Crystal; Space group; System; Method; Remark; Result; measured
Sr₃Al₂SnO₉ (strontium aluminum tin oxide); P-3m1, No. 164; neutral V_Al center, 45-atom supercell, referenced to the pure elements; DFT (r2SCAN); -; formation energy 14.28 eV; -
La₃PdGa₃Ge₂ (lanthanum palladium gallium germanide); P-62m, No. 189; (10-10) face, 12.5-Å-thick slab; DFT (r2SCAN); -; density of states within about 0.2 eV of the Fermi level 0.495 states/eV per atom; -
LaCoC₂ (lanthanum cobalt carbide); Cc, No. 9; (010) face, 13.5-Å-thick slab; AM05; -; electron affinity 2.53 eV; -
Bi₂Sb₂S₃; R-3m, No. 166; neutral S_Sb center, 28-atom supercell, referenced to the pure elements; r2SCAN+D3(BJ); -; formation energy 0.10 eV; -
Sr2GaSbP; P21/m; (010) surface, 4.4 Å film; DFT-PBEsol; -; computed band gap 0.18 eV; -
In₃GaTeSe₃; Pmn2₁, No. 31; neutral Ga_Se center (site 3 of 3), 32-atom supercell; r2SCAN+D3(BJ); doubtful: the moment doesn't fit the electron count, so bands are partly filled on this k-mesh; "net spin moment of the cell 0.778 μB; largest spin moment on one atom 0.159 μB"; -
Zr-Cu-Ga compound Zr₄CuGa; I422, No. 97; -; DFT (r2SCAN); -; "lattice constant a 6.881 Å; lattice constant c 4.976 Å; density 7.022 g/cm³; mean distance to the nearest neighbour 2.754 Å; mean distance from Ga to its 2 nearest neighbours 2.488 Å"; -
Sn₃Ge₃Se₅Te; P1, No. 1; neutral V_Sn center (next to 5 Se and 1 Te), 36-atom supercell; DFT-PBEsol; -; "computed gap between filled and empty levels 0.000 eV; computed widest gap near the Fermi level 0.218 eV"; -
ordered Mg₀.₄Zn₀.₆O; C2, No. 5; -; DFT (r2SCAN); -; bulk modulus 139 GPa; -
SnSiGe2; P3m1; neutral Ge-on-Si antisite (next to 1 Ge and 3 Si), 32-atom cell; DFT-PBEsol; doubtful; density of states within about 0.4 eV of the Fermi level 0.190 states/eV per atom; -
ordered Cd₀.₆Hg₀.₄Te; Cm, No. 8; neutral Cd_Hg center, 30-atom supercell; MS-B86bl; -; "computed widest gap near the Fermi level 0.230 eV; computed gap between filled and empty levels 0.230 eV"; -
A15 Ti₃Pt; -; -; optB88-vdW; -; density of states within about 0.4 eV of the Fermi level 1.251 states/eV per atom; -
Cu₂O (copper oxide); Cmcm, No. 63; (100) face, 7.4-Å-thick slab; rVV10; -; ionization energy 5.52 eV; Cu2O (Pn-3m): ionisation energy 5.15 eV (photoemission threshold)
In₂Ga₅Sb₇ (indium gallium antimonide); I-4m2, No. 119; B_Ga center (site 2 of 3), 1 in every 10 substituted; r2SCAN+D3(BJ); doubtful: it includes the strain energy of another functional's geometry; substitution energy 1.93 eV; -
Ca-Ru-Sn compound CaRuSn; P4/nmm, No. 129; (100) face, 6.8-Å-thick slab; DFT (LDA); doubtful: it includes the strain energy of another functional's geometry; surface energy 1.32 J/m²; -
Cd₂SnPbAs₂Sb₂; P1, No. 1; -; DFT (r2SCAN); -; formation energy -0.08 eV per atom; -
Rh-Pt compound RhPt; R-3m, No. 166; (10-11) face, 4.7-Å-thick slab; hybrid DFT (HSE06); -; computed band gap 0.00 eV; -
Mg-Ir-Co-Al compound MgIrCoAl; F-43m, No. 216; (110) face, 16.8-Å-thick slab; hybrid DFT (HSE06); -; computed band gap 0.00 eV; -
WMo₂Ge₄Si₂; Fmm2, No. 42; -; DFT-PBEsol; -; bulk modulus 196 GPa; -
Ru-Rh compound RuRh; P-3m1, No. 164; (10-10) face, 9.3-Å-thick slab; HISS; doubtful: it includes the strain energy of another functional's geometry; surface energy 2.84 J/m²; -
Ti-W-Ru compound Ti₅WRu₆; Immm, No. 71; (001) face, 6.5-Å-thick slab; GAM; doubtful; density of states within about 0.2 eV of the Fermi level 0.836 states/eV per atom; -
BaAgCuSeS; C2/m; -; DFT (r2SCAN); -; volume 23.3 Å³ per atom; -
Mn-Rh-Ni compound Mn₂Rh₉Ni; P4/mmm, No. 123; -; DFT (r2SCAN); doubtful; "lattice constant a 3.780 Å; lattice constant c 11.36 Å"; -
ullmannite-type IrSbSe; -; -; vdW-DF-cx; -; computed band gap 1.22 eV; -